Within DFT-r2SCAN, LiV₂Mo₄N₈ (Pbam, #55) is found to have an average volume per atom of 10 Å^3/atom.

Within HSEsol, CsKLiSb (P-3m1) is found to have an average volume per atom of 38 Å^3/atom.

Within DFT-r2SCAN, LaYTiO₅ (Pnma, #62) is found to have an average volume per atom of 12 Å^3/atom.

Zr₃Ir₄Zn (Im3̄m, #229) was studied in DFT-r2SCAN, where its average volume per atom equals 17 Å^3/atom.

Ba₂TaO₅ (P1̄, #2) was studied in DFT-r2SCAN, where its average volume per atom equals 16 Å^3/atom.

Within DFT-r2SCAN, Cu₂ZnGe₂ (P3m1, #156) is found to have an average volume per atom of 16 Å^3/atom.

BiSnGeO₅ (P1, #1) was studied in r²SCAN+rVV10, where its average volume per atom equals 14 Å^3/atom.

Within DFT-r2SCAN, MoGa₂Si (C2, #5) is found to have an average volume per atom of 16 Å^3/atom.